* an O vacancy near the interface of Si4O5N2 on Si(001), 4.7 Å into the amorphous Si4O5N2 from interface 1, total charge 0, reaction: among the atoms of Si-Si + a free H atom, a step that forms Si-H: hybrid DFT (HSE06) (remark: one path at one site in one model; not checked against measurements) energy of the final state relative to the neutral site alone and a free H atom -3.06 eV
* near-interface V_O, monoclinic HfO2(001) on amorphous SiO2, 2.2 Å into the amorphous SiO2 from interface 1, total charge 0, reaction: among the atoms of Si-Si + a free H atom, a step that breaks Si-Si and Si-O and forms Si-H: RPBE (remark: one path at one site in one model; not checked against measurements) energy of the final state relative to the neutral site alone and a free H atom -1.09 eV